Cd2ZnS2Se (space group I-4m2), (100)-oriented surface, slab thickness = 6.1 Å; PBEsol; surface energy γ 0.44 J/m^2
HfTiGe2Si2 (space group C2), (100)-oriented surface, slab thickness = 6.5 Å; PET-OMat-S (machine-learned potential); surface energy γ 1.51 J/m^2
Cu2GeSe3 (space group Cc), (010)-oriented surface, slab thickness = 11.9 Å; PBE; surface energy γ 0.33 J/m^2
LuCoMnSi2 (space group I-4m2), (100)-oriented surface, slab thickness = 5.8 Å; PET-OMat-S (machine-learned potential); surface energy γ 1.99 J/m^2
TiTaSi2 (space group P-6m2), (010) surface, 7.3 Å film; PBEsol; surface energy γ 2.15 J/m^2
PtAs2 (space group C2/m), (001)-oriented surface, slab thickness = 11.0 Å; optB88-vdW (remark: doubtful: it includes the strain energy of another functional's geometry); surface energy γ 0.83 J/m^2
half-Heusler NbRuSb, (110)-oriented surface, slab thickness = 10.9 Å; r²SCAN; surface energy γ 1.98 J/m^2
Sc3Ga2N5 (space group C2/m), (100) surface, 7.0 Å film; LDA; surface energy γ 1.82 J/m^2
Ir3Ni2 (space group C2/m), (100) surface, 3.8 Å film; SevenNet-l3i5 (machine-learned potential); surface energy γ 1.71 J/m^2
Cu2InAlO4 (space group C2/m), (010)-oriented surface, slab thickness = 4.6 Å; WC (remark: doubtful: it includes the strain energy of another functional's geometry); surface energy γ 1.25 J/m^2
CdHgSTe (space group P3m1), (11-20)-oriented surface, slab thickness = 8.7 Å; PBE+D3(BJ) (remark: doubtful: it includes the strain energy of another functional's geometry); surface energy γ 0.26 J/m^2
L12 MgAg3, (111)-oriented surface, slab thickness = 9.4 Å; PET-OMat-S (machine-learned potential); surface energy γ 0.77 J/m^2
MgSiO3 (space group C2/m), (001)-oriented surface, slab thickness = 22.1 Å; LDA (remark: doubtful: it includes the strain energy of another functional's geometry); surface energy γ 2.01 J/m^2
delta-Ni2Al3 (space group P-3m1), (0001)-oriented surface, slab thickness = 19.7 Å; LDA; surface energy γ 1.90 J/m^2
Cd (space group I4/mmm), (101)-oriented surface, slab thickness = 13.9 Å; r²SCAN; surface energy γ 0.73 J/m^2 [experimental value: Cd (phase not stated): mean surface energy 0.675 J/m² (563 to 573 K)]
GeSc2SeTe3 (space group Imm2), (100)-oriented surface, slab thickness = 8.6 Å; PBEsol; surface energy γ 0.31 J/m^2